orthorhombic BiRb2CsO4 (space group Pmn21) was studied in r2SCAN+rVV10, where its frequency of the strongest Raman line equals 641 cm⁻¹, its scattering efficiency of the strongest Raman line above 50 cm⁻¹ equals 187.6 10⁻⁹ per cm and steradian, its scattering efficiency of all the Raman lines above 50 cm⁻¹, longitudinal ones aside equals 827.8 10⁻⁹ per cm and steradian, its share of the strongest Raman line in the area of all above 50 cm⁻¹, longitudinal ones aside equals 23 % and its highest vibration at Γ, without the longitudinal shift equals 642 cm⁻¹. Within r2SCAN+rVV10, rhombohedral Cu3Rb3As2 (space group R-3m) is found to have a frequency of the strongest Raman line of 202 cm⁻¹, a scattering efficiency of the strongest Raman line above 50 cm⁻¹ of 837.8 10⁻⁹ per cm and steradian, a scattering efficiency of all the Raman lines above 50 cm⁻¹, longitudinal ones aside of 1079.0 10⁻⁹ per cm and steradian, a share of the strongest Raman line in the area of all above 50 cm⁻¹, longitudinal ones aside of 78 % and a highest vibration at Γ, without the longitudinal shift of 291 cm⁻¹. trigonal SrNa2Se2 (space group P-3m1) was studied in r2SCAN+rVV10 (remark: with a line 85% as strong at 138 cm⁻¹), where its frequency of the strongest Raman line equals 93 cm⁻¹. RaPdH2 (space group P3121) was studied in r²SCAN, where its frequency of the strongest Raman line equals 1497 cm⁻¹, its scattering efficiency of the strongest Raman line above 50 cm⁻¹ equals 71274.4 10⁻⁹ per cm and steradian, its scattering efficiency of all the Raman lines above 50 cm⁻¹, longitudinal ones aside equals 191790 10⁻⁹ per cm and steradian, its share of the strongest Raman line in the area of all above 50 cm⁻¹, longitudinal ones aside equals 37 % and its highest vibration at Γ, without the longitudinal shift equals 1497 cm⁻¹.